DFT results

1. trimethyl(pyrrolidino)silane adsorbed on Ru(0001), with a quarter layer of O in hcp hollows (2×2), coverage 0.99 per nm², intact: r2SCAN+rVV10 total Bader charge summed over the adsorbate atoms, net of nuclear charge 0.18 e, change in work function on adsorption (ΔΦ) -1.21 eV
2. Mo(CH2CHCH2)Cp(CO) adsorbed on Mo(110): rev-vdW-DF2 (remark: some starts fell apart, so it may be short-lived) q<sub>Bader</sub>(ads) -1.64 e, ΔΦ<sub>ads</sub> at an area of 1.75 nm² per adsorbate -0.76 eV, highest harmonic wavenumber of the adsorbate 3152 cm^-1